| Crystal | Space group | Case | Method | Remark | Volume [Å³ per atom] |
|---|---|---|---|---|---|
| bcc TeF6 | Im-3m | - | rev-vdW-DF2 | doubtful: two programs disagree under rev-vdW-DF2 | 19 |
| BaSrSe2O6 | R-3, No. 148 | +0.5% strain applied along the [1-100] axis | r2SCAN | - | 18 |
| Ti4RhPd | P4/mmm, No. 123 | - | rev-vdW-DF2 | - | 16 |
| SrAuPdSi2 | I-4m2 | - | PET-OMAD-S (machine-learned potential) | - | 19 |